La₂HfZrO₇ (space group Imma), neutral Hf vacancy, 44-atom supercell, elemental reference states | r²SCAN+D3(BJ)-ATM (remark: doubtful: it includes the strain energy of another functional's geometry) | defect formation energy: 18.3 eV
Cu₂Al₃ (space group P3̄m1), substitutional Cd on the Cu site, substituted fraction x = 1/12 | LAK | N(E) within ~0.4 eV of E_F: 0.238 states/eV per atom
TiVC (space group R3m), (11-20) surface, 7.5 Å film | PBEsol | work function: 3.2 eV
Pu₄SbP₃ (space group Pm3̄m) | r2SCAN | net magnetization: 2.5 μB/atom